C6H10Cl4N4Pt (#2), under an applied pressure of 3 GPa | DFT-LDA | calculated energy gap: 2.11 eV
intermetallic SrAgSn (#187) | HSE06 hybrid DFT | density of states within about 0.2 eV of the Fermi energy: 0.191 states/eV per atom
intermetallic NiFe (#129) | WC | density of states within about 0.2 eV of the Fermi energy: 0.956 states/eV per atom | average Fermi velocity: 2.978 10⁵ m/s | spin polarization P close to the Fermi level: -13.73 % | maximum local spin moment: 2.352 μB; vs experiment: Fe0.5Ni0.5 (alloy, Fm-3m): ordered moment = 2.54 μB (single crystal, for Fe, 300 K, disordered, neutron scattering)
Al5PAs3Sb (Imm2) | DFT (PBEsol) | incompressibility: 70 GPa
intermetallic ScNbRuIn (#99) | SCAN | density of states within about 0.2 eV of the Fermi energy: 0.693 states/eV per atom | average Fermi velocity: 2.703 10⁵ m/s
Pb3Sn3S4Se2 (#156), [11-20] axis strained uniaxially by -3% | r2SCAN meta-GGA (remark: doubtful: the cells may differ in a second way, such as a distortion that only some of them made, so their differences needn't come from the stated change) | atomic volume: 26.7 Å³ per atom
B2PSb (#160) | r2SCAN meta-GGA | G_Hill: 115.0 GPa | polycrystalline Young's modulus (Hill): 265.4 GPa | elastic stiffness c11: 285.1 GPa | elastic stiffness c12: 50.90 GPa | elastic stiffness c13: 38.12 GPa
TiMnTe4 (titanium manganese telluride) (#12), +1.6% biaxial strain parallel to (100), zero out-of-plane strain | r2SCAN+rVV10 | density of states within about 0.2 eV of the Fermi energy: 0.409 states/eV per atom | spin polarization P close to the Fermi level: 55.41 % | maximum local spin moment: 3.732 μB | energy difference ΔE with respect to the unstrained lattice: 3.563 meV atom⁻¹ | ⟨σ_∥⟩ (tension positive): 1.338 GPa
Mg2La2Sb2P (#139) | r2SCAN-L | density of states within about 0.2 eV of the Fermi energy: 0.376 states/eV per atom
Zn3CdHgSeTe4 (#6), +3% axial strain along [010] at fixed cross-section | HSEsol | calculated energy gap: 0.63 eV
intermetallic Ru2CuAl (#123) | PBEsol+DMFT | calculated energy gap: 0.00 eV
ordered RhIn0.25Al0.75 (#123) | DFT (PBEsol) | enthalpy of formation: -0.87 eV atom⁻¹
HfTiW2Si2 (hafnium titanium tungsten silicide) (#38) | HSE06 hybrid DFT | atomic volume: 15.7 Å³ per atom
intermetallic Co4Ag (#166), in the unit cell of Co4Cu | DFT (PBEsol) | density of states within about 0.2 eV of the Fermi energy: 0.864 states/eV per atom | spin polarization P close to the Fermi level: -63.85 % | maximum local spin moment: 1.618 μB
Sr2FeZnO6 (strontium iron zinc oxide) (#225) | CHGNet 0.3.0 (machine-learned potential) (remark: without LO-TO splitting) | highest Γ-point phonon frequency: 567 cm^-1
ordered HfSe0.75S0.25 (#5) | SCAN+rVV10 | calculated energy gap: 0.00 eV